Simulation summary

According to GGA-PBEsol, Sn substituting for Ga in YRhInGa4 (P4/mmm) (1 in 16) has an energy of substitution of 0.39 eV.

According to r²SCAN, a Sn-for-Ti substitution (site 2 of 3) in Li2Ti6O13 (C2/m, No. 12) (1 in 12) has an energy of substitution of 5.08 eV.

At the optB88-vdW level, a Li-for-Sn substitution in Cu3Au-type Pt3Sn (1 in 8) (remark: doubtful: it includes the strain energy of another functional's geometry) shows an energy of substitution of -0.46 eV.

According to GGA-PBEsol, a Co-for-Ni substitution in MoPtNi4 (F-43m, No. 216) (1 in 16) has an energy of substitution of 0.10 eV.

According to SCAN, a S-for-O substitution (site 1 of 4) in PbB4O7 (Pmn21, No. 31) (1 in 28) (remark: doubtful: it includes the strain energy of another functional's geometry) has an energy of substitution of 4.88 eV.

According to optB86b-vdW, a Sn-for-Si substitution in V6RhSi (Pm-3, No. 200) (1 in 4) (remark: doubtful: it includes the strain energy of another functional's geometry) has an energy of substitution of 1.61 eV.

According to r2SCAN+rVV10+SOC, a Pb-for-Mg substitution in BaCa2Mg2Sn2 (R-3m, No. 166) (1 in 8) (remark: doubtful: it includes the strain energy of another functional's geometry) has an energy of substitution of 0.34 eV.

At the GGA-PBEsol level, a Sc-for-Ba substitution in Ba2Nb5O9 (P4/mmm, No. 123) (1 in 4) shows an energy of substitution of 2.43 eV.

According to PET-OMat-S (machine-learned potential), a P-for-Ir substitution in rutile-type IrO2 (1 in 8) has an energy of substitution of -1.43 eV.

At the HSE level, W substituting for Ta in TaNi2Al5 (I4/mmm) (1 in 5) (remark: doubtful: it includes the strain energy of another functional's geometry) shows an energy of substitution of 1.32 eV.

According to GGA-PBEsol, Re substituting for Al in MnAl (Pm-3m) (1 in 16) has an energy of substitution of 0.18 eV.

According to LDA, a Nb-for-Zr substitution in Zr2IrCo (P4/mmm, No. 123) (1 in 16) (remark: not the ground state; doubtful: it includes the strain energy of another functional's geometry) has an energy of substitution of 0.98 eV.

According to r²SCAN, a Cl-for-S substitution in Cu2Al2STe3 (C2, No. 5) (1 in 4) has an energy of substitution of 1.94 eV.

At the r²SCAN level, Zn substituting for B (next to 4 N) in B5N3P2 (Imm2) (1 in 35) shows an energy of substitution of 0.90 eV.

According to rev-vdW-DF2, a Lu-for-Y substitution (14-fold site) in Y6PdIn2 (P-62m, No. 189) (1 in 18) (remark: doubtful: it includes the strain energy of another functional's geometry) has an energy of substitution of 0.02 eV.

According to SevenNet-0 (machine-learned potential), a Sn-for-Sb substitution (next to 4 Ga) in Ga2AlSb3 (P31m, No. 157) (1 in 18) has an energy of substitution of 0.39 eV.

According to BEEF-vdW, Au at a substitutional site in α-Ti (P63/mmc, No. 194) (1 in 36) has an energy of substitution of -0.59 eV.

According to r2SCAN+SOC, a N-for-C substitution (next to 4 Si) in TiSi4C5 (Imm2, No. 44) (1 in 25) (remark: doubtful: it includes the strain energy of another functional's geometry) has an energy of substitution of -0.84 eV.

At the PET-OMat-S (machine-learned potential) level, a Zn-for-Al substitution in WFe4Al (F-43m, No. 216) (1 in 4) shows an energy of substitution of 0.83 eV.

At the r2SCAN+rVV10 level, a Ti-for-Ga substitution in D03 Fe3Ga (1 in 8) (remark: doubtful) shows an energy of substitution of -0.64 eV.

At the LDA level, a Mg-for-As substitution in AsOF (P21/c, No. 14) (1 in 8) (remark: doubtful: it includes the strain energy of another functional's geometry) shows an energy of substitution of -2.15 eV.

At the SOGGA level, a Hg-for-In substitution (site 1 of 3) in In3GaAl3P7 (R3m, No. 160) (1 in 9) shows an energy of substitution of 1.16 eV.

At the HSE level, Al substituting for Sn in La9ScSn2 (P4/mmm) (1 in 4) (remark: doubtful: it includes the strain energy of another functional's geometry) shows an energy of substitution of 1.19 eV.

According to r2SCAN-L, a Se-for-Al substitution in delafossite CuAlO2 (R-3m, No. 166) (1 in 7) (remark: doubtful: it includes the strain energy of another functional's geometry) has an energy of substitution of 9.97 eV.

At the mBEEF level, a Zn-for-Cu substitution in TiCu2Ga (Fm-3m, No. 225) (1 in 16) (remark: doubtful: it includes the strain energy of another functional's geometry) shows an energy of substitution of 0.54 eV.

At the SOGGA level, a Li-for-Ga substitution in CaZn3Ga (I4mm, No. 107) (1 in 5) (remark: doubtful: it includes the strain energy of another functional's geometry) shows an energy of substitution of 0.98 eV.

According to r²SCAN, a P-for-S substitution (next to 3 Hf and 3 Sc) in Sc3HfC2S2 (P3m1, No. 156) (1 in 8) has an energy of substitution of 1.41 eV.

According to r²SCAN, a vanadium-for-Zn substitution in monoclinic ZnMoO4 (1 in 4) has an energy of substitution of -1.88 eV.

According to MS-B86bl, a Pb-for-Hf substitution in Hf2GaN (R-3m, No. 166) (1 in 14) (remark: doubtful: it includes the strain energy of another functional's geometry) has an energy of substitution of 3.16 eV.

At the HSE level, a Bi-for-Se substitution in zinc-blende BeSe (F-43m, No. 216) (1 in 27) (remark: doubtful: it includes the strain energy of another functional's geometry) shows an energy of substitution of 4.56 eV.

According to r2SCAN+rVV10, a Te-for-As substitution (next to 3 Al and 1 In) in In5Al3As2Sb6 (Pm, No. 6) (1 in 4) (remark: doubtful) has an energy of substitution of 0.61 eV.

At the AM05 level, a Sb-for-Cr substitution in CrPt5P (P4/mmm, No. 123) (1 in 4) (remark: doubtful: it includes the strain energy of another functional's geometry) shows an energy of substitution of 0.14 eV.